compound	space group	case	experimental value	functional	calculated band-gap energy [eV]
yttrium gold oxide YAuO	P4/nmm	(1 0 0) surface, thickness t = 5.7 Å	-	HSE06	0.89
Al₂BP₃	Imm2	-	-	HSE06	1.55
Cu4Cd2SnSiS2Se6	Cm	-	-	HSE06	1.17
lanthanum yttrium nitride LaYN₂	P4/mmm	-	-	HSE06	0.51
cadmium iodide CdI₂	P3̄m1	-	CdI2 (phase not stated): band gap 3.48 eV	rVV10	1.95
intermetallic La₅FeAg₂	Pbam	(1 0 0) surface, thickness t = 9.1 Å	-	vdW-DF3-opt2	0.00
intermetallic Ag₂Au₆Sn	Immm	-	-	r2SCAN	0.00
intermetallic Fe₅Al₆	Immm	(0 0 1) surface, thickness t = 5.9 Å	-	HISS	0.00
BeZnTeSe	Pmc21	-	-	HSE06	2.50
ordered In₀.₈Al₀.₂P₀.₆Sb₀.₄	Imm2	-	-	revM11	5.39
RbCrSe2	R-3m	(11-20) surface, 5.7 Å film	-	r2SCAN	0.00
ordered Hf₀.₅Zr₀.₅Sb₀.₅As₀.₅	P6̄m2	-	-	rev-vdW-DF2	0.00